{"formula": "sphalerite-type ZnS(110) with one H2S for each top-layer Zn, one third of them dissociated into SH and H", "case": "Si atom (in Cl5Si2; bonded to 2 Cl and Si, and to S of the surface) of the adsorbed product of the step S-H* + Si2Cl6 → S-Si(SiCl3)Cl2* + HCl (SiCl3 = trichlorosilyl), adsorbed at an areal density of 0.82/nm²", "xc": "r2SCAN+rVV10", "remark": "the surface is metastable, as it has a lower form; the product may have lower forms", "smallest bonded Si–Cl distance [Å]": 2.05, "largest bonded Si–Cl distance [Å]": 2.08, "d(Si–Si) [Å]": 2.33, "bond length between adsorbate Si and surface S [Å]": 2.06, "height above the topmost non-hydrogen atom of the adsorbate-free surface [Å]": 1.5}